First-principles data

La2FeZnC in P4/mmm
functional: r²SCAN
formation energy: -0.15 eV/atom

CsK3Te2Cl8I4 in P-4m2, #115
functional: r²SCAN
formation energy: -1.29 eV/atom

RuIrNi2Al4 in R-3m, #166
functional: PBEsol
formation energy: -0.72 eV/atom

Ni4Co8Pd3Pt in P3m1, #156
functional: HSE06
remark: doubtful
formation energy: -0.19 eV/atom

Sr2Pb2SiGe in Pmn21, #31
functional: MACE-MPA-0 (machine-learned potential)
formation energy: -0.29 eV/atom

K2HfZrO6 in Cm, #8
functional: PBEsol
formation energy: -2.58 eV/atom

BaTa2Se5S in Cm, #8
functional: r²SCAN
formation energy: -1.11 eV/atom

HfSn4S2Se8 in P3m1
functional: HSE06+D3(BJ)
remark: doubtful: it includes the strain energy of another functional's geometry
formation energy: -0.68 eV/atom

Ni2GeS4 in Fd-3m
functional: r2SCAN+rVV10
formation energy: -0.41 eV/atom

SnSb3Te6 in Cm, #8
functional: r2SCAN+SOC
remark: doubtful: it includes the strain energy of another functional's geometry
formation energy: -0.14 eV/atom

Cd4HgS4Te in Imm2, #44
functional: LDA
remark: doubtful: it includes the strain energy of another functional's geometry
formation energy: -0.50 eV/atom

CsK2Cr3Te6 in C2/m, #12
functional: MACE-MPA-0 (machine-learned potential)
formation energy: -0.55 eV/atom

GaAl2P3 in Cmc21
functional: HSE06
formation energy: -0.66 eV/atom

CaCoSi in P4/nmm, #129
functional: PET-OMat-S (machine-learned potential)
formation energy: -0.54 eV/atom

Ru2CoNiAl4 in I4/mmm, #139
functional: SevenNet-l3i5 (machine-learned potential)
formation energy: -0.67 eV/atom

TaNi2S3 in P21/m, #11
functional: MS-PBEl
remark: doubtful: it includes the strain energy of another functional's geometry
formation energy: -0.56 eV/atom